| formula | symmetry | case | theory | result |
|---|---|---|---|---|
| Co2AsTe2 | #194 | two-dimensional structure, 1 layer | r²SCAN+D3(BJ) | electronic density of states near the Fermi level (within about 0.2 eV) 0.445 states/eV per atom |
| B11 TiAu | P4/nmm | Al substituting for Ti, 1 in 16 | r²SCAN+rVV10 | electronic density of states near the Fermi level (within about 0.4 eV) 0.556 states/eV per atom |
| Pt2AuZn6(001) slab | #12 | 15.7 Å film | HSE12s | electronic density of states near the Fermi level (within about 0.2 eV) 0.188 states/eV per atom |
| TiIrCuAl(110) slab | #216 | 6.4 Å film | DFT-HSE06 | electron work function 4.31 eV |